1. isolated Fe atom on substrate-free 1H-MoS$_2$ single layer with two side-by-side through-thickness S divacancies, where it lands: r2SCAN+rVV10 Bader charge of Fe 0.43 e, Hirshfeld moment of Fe 3.16 μB, net spin moment 4 μB, shortest Fe-S distance 2.44 Å, shortest Fe-Mo distance 2.49 Å